{"compound": "hydroxylated low-cristobalite SiO2(101) with 4.9 non-geminal silanols per nm²", "system": "etch step (*NH)2(*O)SiF + HF(g) + NH3(g) → (*NH)(*O)SiF2···*NH2 + NH3(g) (HF adding across the Si-N back bond, with NH3 as the proton's relay; NH in place of two of the site's O neighbours), 1.63 nm^2 surface supercell", "method": "ωB97M-V//r²SCAN+rVV10", "remark": "r2SCAN+rVV10 missed its lab check on barriers; a higher saddle may lie on the way; the saddle covers only a later part of the step; the saddle covers only part of the step", "reverse activation energy from the adsorbed products [eV]": 0.21}